Simulation summary

r2SCAN+rVV10 predicts that C7H9Cl4Hg2NO [P-1] has a conduction-band effective mass at 8° from the a axis of 0.82 m0, an electron effective mass at 11° from the c axis of 1.1 m0 and a conduction-band effective mass 11° off the ac-plane normal of 3.3 m0.
r2SCAN+rVV10 predicts that K5O2Br [Cmcm] has an electron effective mass along the b axis of 0.44 m0, an electron effective mass along [100] of 0.48 m0 and a c-axis electron effective mass of 0.48 m0.
r2SCAN predicts that Ag₂GaS₄Sc [I4̄, No. 82] has a m_e* (∥ ab) of 1.5 m0 and a c-axis electron effective mass of 0.68 m0.
r2SCAN gives Bi₂CaO₆Pb [R3, No. 146] a m_e* (∥ ab) of 7.1 m0 and a c-axis electron effective mass of 8.4 m0.